DFT results

hydroxylated α-Al$_{2}$O$_{3}$(0001) with 15.3 bridging OH/nm², reaction O-H* + Ni(iPr-amd)2 → O-Ni(iPr-amd)* + HiPr-amd (first ligand exchange; iPr-amd = N,N'-diisopropylacetamidinato), periodic surface cell, 1.37 nm² by HSE06-D3(BJ)//r²SCAN+rVV10 (remark: not checked against measurements) => adsorption energy of the reactant before it reacts (negative values mean binding) -1.44 eV, reaction energy with both reactants and products at infinite separation -0.30 eV, best-site reaction energy including product desorption, from separated reactants to separated products (best of the sites found) -0.82 eV, ΔE$_{rxn}$ from the separated reactants to the adsorbed products, prior to desorption -1.51 eV, energy of desorption of the gaseous product 1.21 eV
CH$_{3}$CH(CH$_{3}$)OH(ads) → CH$_{3}$CH(CH$_{2}$)OH(ads) + H(ads) on Ru(0001) at a C$_{2}$H$_{5}$ precoverage of 4.9 nm⁻², cell cross-section 1.02 nm^2 by r²SCAN+rVV10//rev-vdW-DF2 (remark: the same calculation in rev-vdW-DF2 missed its lab check on clean surfaces' barriers; the layer has a lower arrangement that the search missed; the search may have missed a lower arrangement of the layer) => energy barrier for the surface reaction from the adsorbed initial state 0.86 eV, transition-state energy relative to that on the clean surface, both referenced to the gas phase 0.61 eV
single adatom of Hf on a one-layer-thick WSe$_{2}$ sheet by r²SCAN+rVV10 => nearest-neighbor Se distance at the saddle point of the minimum-barrier hop 2.81 Å, elevation above the unadsorbed surface's outermost atom at the activated state of the easiest hop 2.17 Å, Bader charge at the saddle point of the lowest-barrier hop 0.60 e, absolute Hirshfeld spin moment of the adatom at the saddle point of the easiest hop 1.49 μB
hydroxylated anatase TiO$_{2}$(001) at a terminal-OH coverage of 4.7 per square nanometre, band of the bend of OH bonded to Ti (mixed with the torsion of OH bonded to Ti; the highest in wavenumber of 4 such; 2 modes per cell), supercell cross-section 1.3 nm² by PBEsol (remark: not checked against measurements; the real surface's full reconstruction is left out) => IR intensity per cell with the field normal to the surface 67 km/mol
bare W(110), C atom (bonded to 3 H and C; 2.8 Å above the adsorbate-free surface's top heavy atom) of intact adsorbed ZnEt2, coverage 0.88 per nm² by RPBE ΔSCF on r²SCAN+rVV10 geometries (remark: not checked against measurements; at best metastable, as a reacted form is lower) => ΔBE (C 1s, adsorbate-free surface WF added) vs. C bonded to 3 H and C in DEZn gas -1.24 eV
Nb$_{4}$N$_{3}$ (I4/mmm, No. 139), migration of the Cl interstitial, along the migration path, Cl displaces a host N atom and occupies its site by PBEsol on rescaled r²SCAN geometries (remark: not checked against measurements; the small cell strains the saddle, raising its energy; a lower path may have been missed) => 3D migration energy barrier E$_{m}$ without zero-point correction 3.90 eV, ZPE-corrected 3D migration barrier (ZPE from r2SCAN) 3.90 eV
amorphous Ga-Zn oxide (Ga:Zn = 5:1), Zn atom (bonded to 4 O; 2.41 Å from the defect) at interstitial H (charge -1; as a hydroxyl; nearest metals Ga at 2.3 Å, Zn at 2.4 Å, Ga at 2.6 Å, Ga at 3.1 Å and Zn at 3.2 Å) by r²SCAN (remark: such values missed their lab check; a learned potential made the glass; metals trap two of the electrons) => C_Q(⁶⁷Zn) 26.6 MHz, EFG asymmetry parameter η 0.86
MoP (P$\bar{6}$m2, No. 187), one Cl atom captured by the P monovacancy, Cl coordinated by 6 Mo and 2 P, vacancy formation energy included, Cl from HCl releasing H$_{2}$, removed P referenced to elemental P by r²SCAN (remark: not checked against measurements) => heat of solution without zero-point correction 4.01 eV, solution energy E$_{sol}$ including zero-point energy 4.02 eV
an extra W atom in hydrogenated amorphous silicon carbide (SiC:H) with 42% H, mean over cells' lowest sites by r²SCAN (remark: not checked against measurements; the glass is a bond-switching model; charge or spin leaves the guest in some cells; inside a band) => (+3/+2) defect level above the top of the valence band -0.93 eV
Si(100)-(2×1), with one H on each dimer atom, one impact of a neutral 50 eV Ar atom, incident at 55° from the normal, on a line that passes 1.74 Å from H 1.4 Å above the top and 0.54 Å from H 1.4 Å above the top, slab at 0 K, depths below the host's highest atom, negative above it by r²SCAN molecular dynamics (remark: one trajectory, not a mean) => ΔE$_{pot}$(t = 26.1 fs) 2.12 eV, ΔE$_{pot}$(t = 30.4 fs) 4.67 eV, ΔE$_{pot}$(t = 38.3 fs) 11.35 eV, ΔE$_{pot}$(t = 55.4 fs) 8.03 eV, ΔE$_{pot}$(t = 87.4 fs) 17.19 eV, ΔE$_{pot}$(t = 134.7 fs) 21.54 eV
In4AsP3 (P-43m), interstitial Pt, an ordered alloy, with the pure elements as reservoirs by rev-vdW-DF2 with HSE06 band edges (remark: a lower state may be missing; not checked against measurements) => formation energy with the Fermi level at midgap 1.47 eV, most stable charge state with the Fermi level at midgap 0.00 e
CHCHCCHC* → CHCHCCH* + C* on Rh(100) by harmonic transition-state theory on r²SCAN+rVV10//rev-vdW-DF2 (remark: the same calculation in rev-vdW-DF2 missed its lab check on barriers) => 200 °C forward rate constant, log10(k/s⁻¹) 3.2, 300 °C forward rate constant, log10(k/s⁻¹) 4.9, 400 °C forward rate constant, log10(k/s⁻¹) 6.2, log10(k$_{rev}$/s⁻¹) at 300 °C, per site at unit coverages -4.5
interstitial H near the pseudomorphic In$_{0.5}$Ga$_{0.5}$P/GaAs(001) interface, z = 4.2 Å into GaAs from interface 1, at charge +1 1 As and 1 Ga neighbours, at charge -1 1 Ga neighbours by TASK (remark: one site in one model; its depth differs with its charge; the same calculation in HSE06 missed its lab check) => (+1/-1) charge transition level above the VBM of GaAs 0.77 eV
tetragonal polymorph of Hf$_{0.5}$Zr$_{0.5}$O$_{2}$ (P42/nmc) with 3.12% of its cation sites taken by Al and 3.12% by P, relaxed lattice parameters and positions (zero stress), one Hf$_{15}$Zr$_{15}$AlPO$_{64}$ SQS, no configurational averaging by HSE06 on r²SCAN+rVV10 geometries (remark: not checked against measurements; the tetragonal cell is distorted, and is tetragonal only on average) => calculated band gap (counting any defect levels) 5.8 eV
bare monoclinic ZrO2(001), etch step *Zr + *OH + HBr(g) → *Zr-Br + H2O(g) (HBr turning OH into H2O; once the site has reacted with 1 HBr), 1.07 nm² cell by r²SCAN+rVV10 (remark: the surface is metastable, as it has a lower form) => ZPE(adsorbed reactant state) − ZPE(separated reactants) 0.04 eV
dissociation of adsorbed SiH$_{3}$N(CH$_{3}$)$_{2}$ into adsorbed SiH$_{2}$N(CH$_{3}$)$_{2}$ and H on the F-covered, Si-terminated TaSi$_{2}$(10$\bar{1}$2) surface (15.7 F nm⁻²), cell cross-section 1.53 nm^2 by harmonic transition-state theory on r²SCAN+rVV10//rev-vdW-DF2 (remark: the same calculation in rev-vdW-DF2 missed its lab check on clean surfaces' barriers; the surface itself rearranges; the layer rearranges into a lower form than its reference; it may split as it lands; the layer has a lower arrangement that the search missed; the barrier may be too high, as the path starts above the reactants' lowest state; counts from the reactant's rearranged layer; the top may be too high, as its layer is in a higher form than the reactant's; the search may have missed a lower arrangement of the layer; may include a further rebuilding of the surface; may be too fast, as any rise to the separated fragments isn't counted) => 200 °C forward rate constant, log10(k/s⁻¹) 4.1, 300 °C forward rate constant, log10(k/s⁻¹) 5.6, 400 °C forward rate constant, log10(k/s⁻¹) 6.6